First-principles data

With PET-MAD-S 1.6 (machine-learned potential), we obtain for NaRbS [No. 216] an E_form of -1.14 eV per atom. With DFT-LDA, we obtain for GaKMg₂S₄ [No. 121] an E_form of -1.33 eV per atom. With DFT-LDA, we obtain for Al₂MoTi₅C₄ [No. 156] (remark: doubtful: it includes the strain energy of another functional's geometry) an E_form of -0.77 eV per atom. Calculations on AlIn₄Sb₅ [No. 160] with MACE-MPA-0 (machine-learned potential) yield an E_form of -0.12 eV per atom.